crystal	case	method	remark	maximum total electron-impact ionization cross section [Å²]
gaseous CClBr2	name: dibromochloromethyl radical	binary-encounter-Bethe (BEB) theory on Hartree-Fock orbitals with an ωB97M-V threshold	this method missed its lab check	12.3